According to r2SCAN+rVV10, the etch step CCl4(g) → CCl3 (on 2 Pd) + Cl (on 3 Pd), where the CCl3 is held only through its Cl, with no bond from its C to the surface (CCl4 breaking its C-Cl bond) on uncovered Pd(111) surface (1.05 nm² slab cell) (remark: r2SCAN+rVV10's magnetism here may be an artefact) has a Cl-C separation at the saddle point (bond broken in the reaction) of 1.95 angstrom and a lower bound on the imaginary frequency of the first-order saddle point of 77 cm-1.